DFT results

Within PET-OMAD-S (machine-learned potential), AuSbTe (C2/c) (remark: doubtful: it relaxed to a cell whose proportions differ from the given one's by over 8%) is found to have an average volume per atom of 26 Å^3/atom.
HfNi3Si4 (Pm) (-4.5% biaxial strain in the (010) plane) was studied in r²SCAN, where its average volume per atom equals 13 Å^3/atom.
GaAlAs2 (P63mc) was studied in rev-vdW-DF2, where its average volume per atom equals 22 Å^3/atom.
Hf3NiO (Cmcm) was studied in PET-OMAD-S (machine-learned potential), where its average volume per atom equals 15 Å^3/atom.